First-principles data

BaTm2S4 (Pnma)
functional: r2SCAN+rVV10 shifted to the HSE06 gap
remark: 4f levels left out
calculated offset of the absorption onset above the band gap: 0.87 eV
direct absorption onset at α = 10 μm⁻¹: 4.08 eV
absorption coefficient at 589 nm from direct transitions: 0.00 per μm
ideal PCE at 0.5 μm absorber thickness (direct transitions only): 2.0 %

YNiAu (C2/m)
functional: r²SCAN
electric field gradient Vzz at Y: 3.87 ×10²¹ V/m²
asymmetry parameter of the electric field gradient at Y: 0.00
electric field gradient Vzz at Ni: 2.95 ×10²¹ V/m²
asymmetry parameter of the electric field gradient at Ni: 0.10
Ni quadrupolar coupling magnitude: 11.5 MHz
position of the highest-frequency peak in the nickel NQR spectrum: 5.78 MHz